1. TiGeO4 (I-4): MACE-MPA-0 (machine-learned potential) elastic constant C44 6.82 GPa, Poisson's ratio (Hill average) 0.230, longitudinal speed of sound in a polycrystal 3.617 km/s, transverse speed of sound in a polycrystal 2.141 km/s, elastic Debye temperature 257.1 K
2. SrCuSeF (P4/nmm), +0.75% biaxial strain in the (001) plane: HLE17 onset of strong absorption (10 per μm) 3.397 eV, reflectance at 589 nm 16.92 %, refractive index at 589 nm 2.397, extinction coefficient at 589 nm 0.001, refractive index at 193 nm 2.145, extinction coefficient at 193 nm 1.126
3. Ni3Sn2Sb (P4/mmm): PET-OMat-S (machine-learned potential) (remark: without LO-TO splitting) highest zone-center phonon frequency 160 cm⁻¹
4. AlGeNO2 (Imma): M05 theoretical band gap 1.91 eV
5. Co2Si (P63/mmc): DFT (r2SCAN) lattice constant a 3.851 Å, lattice constant c 4.830 Å, density 7.813 g/cm³, mean distance to the nearest neighbour 2.287 Å [observed: Co2Si (α (orthorhombic), Pnma): density 7.42 g/cm³]
6. Co2In3 (P-3m1): DFT-PBEsol formation energy 0.02 eV per atom
7. WFe2Pt (I-4m2): DFT-PBEsol volume 12.9 Å³ per atom
8. C17H22B10 (P-1), at 1 GPa: DFT (LDA) (remark: doubtful) mean electron effective mass 4.18 electron masses
9. SnSTe (Aem2): r2SCAN+rVV10 density 5.520 g/cm³, mean distance to the nearest neighbour 2.725 Å, lattice constant a 12.85 Å, lattice constant b 3.922 Å, lattice constant c 6.648 Å, mean distance from the Sn site to its 3 nearest neighbours 2.644 Å
10. CuSn3O4 (P4mm): rev-vdW-DF2 volume 16.7 Å³ per atom
11. MgCdSSe (R3m): hybrid DFT (HSE06) theoretical band gap 2.19 eV
12. hexagonal LiO (P63/mmc), +1.5% uniaxial strain along [1-100], other dimensions held: DFT (r2SCAN) median energy of the optical transitions 10.42 eV, energy relative to the unstrained cell 0.370 meV/atom, uniaxial stress, positive in tension 2.693 GPa
13. CoAl3 (P63/mmc), +0.75% uniaxial strain along [0001]: MEAM (force field) volume 14.6 Å³ per atom
14. SrCoCuZn (R3m): DFT (r2SCAN) formation energy 0.04 eV per atom
15. Co2Ru2Ni3 (R3m): DFT-PBEsol volume 11.5 Å³ per atom
16. ordered SnS0.2Se0.8 (C2/m): DFT-PBEsol lowest optical phonon at the zone centre (negative if imaginary) 29.87 cm⁻¹
17. Ag2CaI4 (C2/m): DD-r2SCANH theoretical band gap 4.03 eV
18. Nb4MoGe3 (I4/mcm): optPBE-vdW volume 16.6 Å³ per atom
19. Mg3Cd3SSe5 (P3m1): PET-OMat-S (machine-learned potential) lowest optical phonon at the zone centre (negative if imaginary) 25.78 cm⁻¹
20. Fe2Co3Pt (P-3m1), -2.4% uniaxial strain along [0001]: DFT-PBEsol mean transverse strain 0.521 %
21. Mg3P2 (C2/m): hybrid DFT (HSE06) mean distance from the P site to its first shell of neighbours 2.649 Å
22. C22H18N4O6S2 (P21/c), +1% uniaxial strain along [100]: CAM-B3LYP (remark: doubtful: the k-mesh, or the interpolation on it, may be too coarse) theoretical band gap 4.49 eV
23. Pb4AtI7 (Cm): r2SCAN+rVV10 mean electron effective mass 0.33 electron masses
24. Mo3S4Se2 (Cm): PET-OMat-S+D3(BJ) (machine-learned potential) volume 18.1 Å³ per atom
25. CrAu3 (Pm-3m), -1% biaxial strain in the (001) plane: DFT (r2SCAN) net magnetic moment 1.15 μB per atom
26. Ga2STe2 (Imm2): DFT-PBEsol mean electron effective mass 0.29 electron masses
27. Cs2LiCrH6 (P-3m1), spins ferromagnetic: vdW-DF2 (remark: doubtful: it includes the strain energy of another functional's geometry) formation energy -0.47 eV per atom
28. Rb2CoF6 (Fm-3m), -3.6% uniaxial strain along [001]: DFT-PBEsol (remark: doubtful) energy relative to the unstrained cell 1.263 meV/atom, uniaxial stress, positive in tension -0.719 GPa
29. HgAsSb (P3m1): DFT (r2SCAN) (remark: doubtful: it relaxed to a cell whose proportions differ from the given one's by over 8%) elastic constant C44 9.01 GPa, Poisson's ratio (Hill average) 0.286, longitudinal speed of sound in a polycrystal 2.090 km/s, transverse speed of sound in a polycrystal 1.144 km/s, elastic Debye temperature 126.3 K
30. NaLiZnS2 (P3m1), +1.5% biaxial strain in the (0001) plane: hybrid DFT (HSE06) lattice constant a 4.017 Å, lattice constant c 6.740 Å, density 2.811 g/cm³, mean distance to the nearest neighbour 2.461 Å, shortest distance from S to its first shell of neighbours 2.314 Å, longest distance from S to its first shell of neighbours 2.555 Å [observed: unstrained NaLiZnS2 (P-3m1): density 2.885 g/cm³ (calculated from X-ray cell)]
31. Sr2FePtO6 (R-3), on the lattice of Ca2FePtO6: DFT-PBEsol net magnetic moment 0.39 μB per atom
32. Ca2Ir4InGe3 (P-4m2), -1.2% uniaxial strain along [001]: HISS volume 18.4 Å³ per atom